{"formula": "LaGeS3", "sg": "P21/c", "xc": "r²SCAN+SOC", "spin splitting ΔEVB [meV]": 0.00, "spin-splitting parameter α of the valence band [eV Å]": 0.00, "spin splitting of the conduction band [meV]": 0.00, "spin-splitting strength α in the conduction band [eV Å]": 0.00}
{"formula": "C17H18N2O", "sg": "#2", "xc": "r²SCAN+SOC", "spin splitting ΔEVB [meV]": 0.00, "spin-splitting parameter α of the valence band [eV Å]": 0.00, "spin splitting of the conduction band [meV]": 0.00, "spin-splitting strength α in the conduction band [eV Å]": 0.00}
{"formula": "Ga2TlRbF8", "sg": "#82", "xc": "r²SCAN+SOC", "spin splitting ΔEVB [meV]": 2, "spin splitting of the conduction band [meV]": 7, "spin-splitting strength α in the conduction band [eV Å]": 0.15}
{"formula": "C6H8BrN", "sg": "Pnma", "xc": "r²SCAN+SOC", "spin splitting ΔEVB [meV]": 0.00, "spin-splitting parameter α of the valence band [eV Å]": 0.00, "spin splitting of the conduction band [meV]": 0.00, "spin-splitting strength α in the conduction band [eV Å]": 0.00}
{"formula": "PtN2O6", "sg": "#14", "xc": "r²SCAN+SOC", "spin splitting ΔEVB [meV]": 0.00, "spin-splitting parameter α of the valence band [eV Å]": 0.00, "spin splitting of the conduction band [meV]": 0.00, "spin-splitting strength α in the conduction band [eV Å]": 0.00}
{"formula": "Ag5AlCl8", "sg": "I-4m2", "xc": "r²SCAN+SOC", "spin splitting ΔEVB [meV]": 8, "spin splitting of the conduction band [meV]": 0.00}
{"formula": "K3AgH4", "sg": "Imm2", "xc": "r²SCAN+SOC", "spin splitting ΔEVB [meV]": 4, "spin splitting of the conduction band [meV]": 0.00, "spin-splitting strength α in the conduction band [eV Å]": 0.06}
{"formula": "MgCsPO4", "sg": "#62", "xc": "r²SCAN+SOC", "spin splitting ΔEVB [meV]": 0.00, "spin-splitting parameter α of the valence band [eV Å]": 0.00, "spin splitting of the conduction band [meV]": 0.00, "spin-splitting strength α in the conduction band [eV Å]": 0.00}
{"formula": "TiCaO3", "sg": "#99", "xc": "r²SCAN+SOC", "spin splitting ΔEVB [meV]": 0.00, "spin splitting of the conduction band [meV]": 0.00}
{"formula": "CaHgSiO4·H2O", "sg": "#9", "xc": "r²SCAN+SOC", "spin splitting ΔEVB [meV]": 4, "spin splitting of the conduction band [meV]": 0.00}
{"formula": "AuPbLiSe2", "sg": "#13", "xc": "r²SCAN+SOC", "spin splitting ΔEVB [meV]": 0.00, "spin-splitting parameter α of the valence band [eV Å]": 0.00, "spin splitting of the conduction band [meV]": 0.00, "spin-splitting strength α in the conduction band [eV Å]": 0.00}
{"formula": "K4GeO3N2H4", "sg": "#14", "xc": "r²SCAN+SOC", "spin splitting ΔEVB [meV]": 0.00, "spin-splitting parameter α of the valence band [eV Å]": 0.00, "spin splitting of the conduction band [meV]": 0.00, "spin-splitting strength α in the conduction band [eV Å]": 0.00}
{"formula": "PdCs2At2Cl4", "sg": "#139", "xc": "r²SCAN+SOC", "spin splitting ΔEVB [meV]": 0.00, "spin-splitting parameter α of the valence band [eV Å]": 0.00, "spin splitting of the conduction band [meV]": 0.00, "spin-splitting strength α in the conduction band [eV Å]": 0.00}
{"formula": "C9H6O2", "sg": "P-1", "xc": "r²SCAN+SOC", "spin splitting ΔEVB [meV]": 0.00, "spin-splitting parameter α of the valence band [eV Å]": 0.00, "spin splitting of the conduction band [meV]": 0.00, "spin-splitting strength α in the conduction band [eV Å]": 0.00}
{"formula": "CdSr2SbP", "sg": "#36", "xc": "r²SCAN+SOC", "spin splitting ΔEVB [meV]": 6, "spin-splitting parameter α of the valence band [eV Å]": 0.30, "spin splitting of the conduction band [meV]": 0.00, "spin-splitting strength α in the conduction band [eV Å]": 0.21}
{"formula": "ZrTeS4", "sg": "#31", "xc": "r²SCAN+SOC", "spin splitting ΔEVB [meV]": 0.00, "spin splitting of the conduction band [meV]": 0.00, "spin-splitting strength α in the conduction band [eV Å]": 0.16}
{"formula": "Ga4SrS7", "sg": "#31", "xc": "r²SCAN+SOC", "spin splitting ΔEVB [meV]": 0.00, "spin splitting of the conduction band [meV]": 0.00}
{"formula": "OsNbSb", "sg": "#216", "xc": "r²SCAN+SOC", "spin splitting ΔEVB [meV]": 0.00, "spin-splitting parameter α of the valence band [eV Å]": 0.16, "spin splitting of the conduction band [meV]": 0.00}
{"formula": "CdTl2K2F6", "sg": "#12", "xc": "r²SCAN+SOC", "spin splitting ΔEVB [meV]": 0.00, "spin-splitting parameter α of the valence band [eV Å]": 0.00, "spin splitting of the conduction band [meV]": 0.00, "spin-splitting strength α in the conduction band [eV Å]": 0.00}
{"formula": "RbAlBP2O9H", "sg": "#14", "xc": "r²SCAN+SOC", "spin splitting ΔEVB [meV]": 0.00, "spin-splitting parameter α of the valence band [eV Å]": 0.00, "spin splitting of the conduction band [meV]": 0.00, "spin-splitting strength α in the conduction band [eV Å]": 0.00}
{"formula": "SnZnRb2Te4", "sg": "#121", "xc": "r²SCAN+SOC", "spin splitting ΔEVB [meV]": 0.00, "spin splitting of the conduction band [meV]": 3, "spin-splitting strength α in the conduction band [eV Å]": 0.13}
{"formula": "SnHfO4", "sg": "#65", "xc": "r²SCAN+SOC", "spin splitting ΔEVB [meV]": 0.00, "spin-splitting parameter α of the valence band [eV Å]": 0.00, "spin splitting of the conduction band [meV]": 0.00, "spin-splitting strength α in the conduction band [eV Å]": 0.00}
{"formula": "In3BiNa4S8", "sg": "#166", "xc": "r²SCAN+SOC", "spin splitting ΔEVB [meV]": 0.00, "spin-splitting parameter α of the valence band [eV Å]": 0.00, "spin splitting of the conduction band [meV]": 0.00, "spin-splitting strength α in the conduction band [eV Å]": 0.00}
{"formula": "SrBa3Br8", "sg": "#139", "xc": "r²SCAN+SOC", "spin splitting ΔEVB [meV]": 0.00, "spin-splitting parameter α of the valence band [eV Å]": 0.00, "spin splitting of the conduction band [meV]": 0.00, "spin-splitting strength α in the conduction band [eV Å]": 0.00}